[HSE06] wurtzite gallium nitride (P63mc), Ga-site Ni, charge -1, spin 1, about C1 symmetry, nucleus: N with 3 Ga at 1.90 to 1.92 Å and 1 Ni at 2.01 Å, 2.01 Å from the atom with the most spin, the lower in isotropic coupling's size of 2 such: ¹⁴N HFC principal value Aii (lowest in magnitude) = 4.29 MHz, principal component of A(¹⁴N) with the second-largest magnitude = 4.89 MHz, A(¹⁴N) principal value (largest in magnitude) = 9.00 MHz, core polarisation term of the ¹⁴N isotropic HFCC = -1.25 MHz
[HSE06] wurtzite AlN (P63mc), vacancy of Al next to interstitial H, charge -1, spin 1/2, about Cs symmetry, nucleus: N with 3 Al at 1.80 to 1.82 Å, 3.36 Å from the atom with the most spin, mean of 2 alike: ¹⁴N HFC principal value Aii (lowest in magnitude) = 2.37 MHz, principal component of A(¹⁴N) with the second-largest magnitude = 2.40 MHz, A(¹⁴N) principal value (largest in magnitude) = 9.87 MHz, core polarisation term of the ¹⁴N isotropic HFCC = -2.37 MHz
[HSE06] beta-silicon nitride (P63/m), Pt interstitial, charge -1, spin 1/2, about C3h symmetry, nucleus: N with 3 Si at 1.73 to 1.74 Å, 5.99 Å from the atom with the most spin, mean of 6 alike (remark: this charge is never the stable one): ¹⁴N HFC principal value Aii (lowest in magnitude) = 0.68 MHz, principal component of A(¹⁴N) with the second-largest magnitude = 0.69 MHz, A(¹⁴N) principal value (largest in magnitude) = 0.93 MHz, core polarisation term of the ¹⁴N isotropic HFCC = -0.05 MHz
[HSE06] sinoite (disilicon dinitride oxide), H interstitial next to an O-on-N antisite defect, charge +1, spin 1/2, about C1 symmetry, nucleus: N with 3 Si at 1.69 to 1.75 Å, 2.53 Å from the atom with the most spin (remark: this charge is never the stable one): ¹⁴N HFC principal value Aii (lowest in magnitude) = 5.04 MHz, principal component of A(¹⁴N) with the second-largest magnitude = 5.05 MHz, A(¹⁴N) principal value (largest in magnitude) = 11.0 MHz, core polarisation term of the ¹⁴N isotropic HFCC = -1.69 MHz